Calculated properties

compound	system	functional	remark	result
bare alpha-Al<sub>2</sub>O<sub>3</sub> (0001)	C atom (in C11H10Co2O5; bonded to 3 H and C; one of 3 alike) of the adsorbed product of the step CCTBA → CO* + C11H10Co2O5* (CCTBA dissociates at its Co-C bond), coverage 0.73 per nm²	r2SCAN+rVV10	the product may have lower forms	C–H bond length 1.09 Å; bond length d(C-C) 1.54 Å; height along the surface normal, measured from the adsorbate-free slab's topmost heavy atom 4.4 Å
hydroxylated wurtzite ZnO(0001) (5.6 bridging OH/nm²)	C atom (in CH3O; bonded to 3 H and O) of the adsorbed product of the step OH* + MeOH → OMe* + H2O, coverage 0.92 per nm²	r2SCAN+rVV10	the slab has an unscreened polarization field; the product may have lower forms	C–H bond length 1.10 Å; C–O bond length 1.40 Å; height along the surface normal, measured from the adsorbate-free slab's topmost heavy atom 1.4 Å
NiSi(010) (clean surface, Pnma indexing, b = shortest axis)	C atom (bonded to H, 2 C and Ru; one of 4 alike) of intact adsorbed Ru(EtCp)2, coverage 0.44 per nm²	r2SCAN+rVV10	the thin slab distorts; the surface is metastable, as it has a lower form; partly dissociated, with a bond stretched by over 18%	C–H bond length 1.08 Å; shortest C-C bond distance 1.43 Å; maximum bond distance r<sub>max</sub>(C–C) 1.44 Å; C–Ru bond length 2.24 Å; height along the surface normal, measured from the adsorbate-free slab's topmost heavy atom 2.7 Å
Ru(0001), with a quarter layer of O in hcp hollows (2×2)	C atom (bonded to 3 H and C; C-C 1.53 Å; one of 3 alike) of intact adsorbed Hf(NEtMe)4, coverage 0.57 per nm²	r2SCAN+rVV10	-	C–H bond length 1.09 Å; height along the surface normal, measured from the adsorbate-free slab's topmost heavy atom 5.0 Å